LDA run on thallium gallium telluride in I4/mcm, (100)-oriented surface, 12.5 Å thick layer finished: calculated smallest direct gap = 0.665 eV
PBE run on NbC, (001) film, about 11 Å thick finished: work function = 3.65 eV